PBEsol run on Zr-Pd-Al compound Zr₂PdAl (No. 123) (remark: doubtful) finished: mean Fermi velocity = 3.386 10⁵ m/s
HSE06 run on V-Mo-Fe compound V₂MoFe (No. 225) (remark: doubtful) finished: mean Fermi velocity = 3.034 10⁵ m/s
r²SCAN run on Mg-Au-Sn compound Mg₂AuSn (No. 123) finished: mean Fermi velocity = 11.24 10⁵ m/s
PBEsol run on Ti2WAl (Fm-3m) finished: mean Fermi velocity = 3.178 10⁵ m/s